dissociation of adsorbed CH2NCH2 into CH2NCH* and H* on Si-terminated t-MoSi2(112) (tetragonal) was studied in r2SCAN+rVV10//rev-vdW-DF2 (remark: the same calculation in rev-vdW-DF2 missed its lab check), where its activation energy from the adsorbed reactant equals 1.20 eV. the dissociation of adsorbed Al(CH3CH(CH3)O)Cl into Al(CH3CH(CH3)O)* and Cl* on Al-terminated γ-TiAl(110) was studied in r2SCAN+rVV10//rev-vdW-DF2 (remark: the same calculation in rev-vdW-DF2 missed its lab check; the slab's lower magnetic state isn't used), where its activation energy from the adsorbed reactant equals 0.94 eV.